First-principles data

Within HSE06, rhombohedral Ag$_9$Al$_5$Ga (R3, #146) (remark: doubtful) is found to have a density of states within about 0.4 eV of the Fermi energy of 0.228 states/eV per atom. tetragonal Pd$_9$Ta$_2$V (P4/mmm, #123) was studied in PBEsol, where its density of states within about 0.4 eV of the Fermi energy equals 0.892 states/eV per atom, its electron spin polarization in an energy window around E$_F$ equals 49.97 % and its highest spin magnetic moment among all atomic sites equals 2.164 μ_B. Within SG4, trigonal Nb$_2$SSe$_9$Sn$_3$ (P3m1, #156) is found to have a density of states within about 0.4 eV of the Fermi energy of 0.303 states/eV per atom. Within PBEsol, Ta9S8 (P1) is found to have a density of states within about 0.4 eV of the Fermi energy of 0.414 states/eV per atom. Within PBEsol, Tc3Si2Te6 (P-31c) (on the lattice of Mn3Si2Te6) (remark: doubtful: a missing or small moment may come from starting with too little spin, or none) is found to have a density of states within about 0.4 eV of the Fermi energy of 0.815 states/eV per atom. CuNiO2 (Pmmm) was studied in optPBE-vdW, where its density of states within about 0.4 eV of the Fermi energy equals 0.552 states/eV per atom. monoclinic Ag$_4$Ni$_7$ (C2/m, #12) was studied in PBEsol, where its density of states within about 0.4 eV of the Fermi energy equals 1.345 states/eV per atom, its electron spin polarization in an energy window around E$_F$ equals -50.43 % and its highest spin magnetic moment among all atomic sites equals 0.562 μ_B. tetragonal Ni$_3$Pb$_4$PdPt$_4$ (I4mm, #107) (+3% biaxial strain in (100), no Poisson relaxation) was studied in PBEsol, where its density of states within about 0.4 eV of the Fermi energy equals 0.889 states/eV per atom, its strain energy per atom equals 23.36 meV per atom and its avg. in-plane stress (+ = tension) equals 6.466 GPa. Within HISS+SOC, ordered NbS0.5Se0.5Te (No. 156) (-0.5% biaxial strain in the (0001) plane) is found to have a density of states within about 0.4 eV of the Fermi energy of 0.468 states/eV per atom. tetragonal Co$_8$Ta$_2$TiW (P-4m2, #115) (pressure: 4 GPa) was studied in r2SCAN, where its density of states within about 0.4 eV of the Fermi energy equals 1.056 states/eV per atom, its electron spin polarization in an energy window around E$_F$ equals -12.77 % and its highest spin magnetic moment among all atomic sites equals 1.508 μ_B. Within HSEsol, tetragonal AuSb$_2$U (P4/nmm, #129) (+3% equibiaxial strain in (001)) is found to have a density of states within about 0.4 eV of the Fermi energy of 0.472 states/eV per atom. rhombohedral N$_7$Ru$_3$Ti$_2$Zr$_2$ (R3m, #160) was studied in r²SCAN+SOC, where its density of states within about 0.4 eV of the Fermi energy equals 0.282 states/eV per atom. Within r2SCAN, monoclinic AgCo$_2$In$_4$Ti$_4$ (P2/m, #10) (+2.4% biaxial strain in (001), no Poisson relaxation) (remark: doubtful: the average over energy may be far from the value at the Fermi level itself, and can even change the other way) is found to have a density of states within about 0.4 eV of the Fermi energy of 0.671 states/eV per atom. cubic CrSn$_{12}$ (Im-3, #204) was studied in HSE12s, where its density of states within about 0.4 eV of the Fermi energy equals 0.461 states/eV per atom, its electron spin polarization in an energy window around E$_F$ equals 3.50 % and its highest spin magnetic moment among all atomic sites equals 4.435 μ_B. Within r²SCAN+D3(BJ)-ATM+SOC, orthorhombic PtSiTa (Pnma, #62) (-0.75% equibiaxial strain in (001)) is found to have a density of states within about 0.4 eV of the Fermi energy of 0.479 states/eV per atom, a strain energy per atom of 1.898 meV per atom and an avg. in-plane stress (+ = tension) of -2.742 GPa. Within r2SCAN, tetragonal Fe$_2$O$_9$Sr$_3$Ti (P4/mmm, #123) is found to have a density of states within about 0.4 eV of the Fermi energy of 0.109 states/eV per atom, an electron spin polarization in an energy window around E$_F$ of 26.26 % and a highest spin magnetic moment among all atomic sites of 3.409 μ_B. Within vdW-DF-cx, orthorhombic Cr$_2$Hf$_3$In$_3$ (Immm, #71) (FM ordering) is found to have a density of states within about 0.4 eV of the Fermi energy of 0.871 states/eV per atom, an electron spin polarization in an energy window around E$_F$ of -18.48 % and a highest spin magnetic moment among all atomic sites of 1.970 μ_B. Cu9In2Ge (P4/mmm) was studied in r2SCAN, where its density of states within about 0.4 eV of the Fermi energy equals 0.276 states/eV per atom. Ti2Ir2CoCuAl2 (No. 115) (spins parallel) was studied in r2SCAN, where its density of states within about 0.4 eV of the Fermi energy equals 0.468 states/eV per atom, its electron spin polarization in an energy window around E$_F$ equals 33.38 % and its highest spin magnetic moment among all atomic sites equals 1.465 μ_B. tetragonal Mn$_3$Ni (P-4m2, #115) (at the lattice parameters of Mn$_3$Rh) was studied in PBEsol, where its density of states within about 0.4 eV of the Fermi energy equals 1.194 states/eV per atom and its highest spin magnetic moment among all atomic sites equals 2.383 μ_B. Within GFN1-xTB (tight binding), orthorhombic Ge$_{11}$Sn (C222, #21) is found to have a density of states within about 0.4 eV of the Fermi energy of 0.064 states/eV per atom. Within HSE06, cubic O$_3$PbSn (Fd-3m, #227) (pressure: 2 GPa) is found to have a density of states within about 0.4 eV of the Fermi energy of 0.374 states/eV per atom. orthorhombic AuCu$_2$GaTe$_4$ (Fmm2, #42) was studied in r²SCAN+SOC, where its density of states within about 0.4 eV of the Fermi energy equals 0.511 states/eV per atom. Within MS-PBEl, tetragonal CdCrGa$_2$Rh$_4$ (P4/mmm, #123) (remark: doubtful: the average over energy may be far from the value at the Fermi level itself, and can even change the other way) is found to have a density of states within about 0.4 eV of the Fermi energy of 0.431 states/eV per atom.